Simulation summary

Q: What does r2SCAN meta-GGA give for orthorhombic Hf3Ti (Pmm2, #25)?
A: The volume is 21.2 Å³/atom.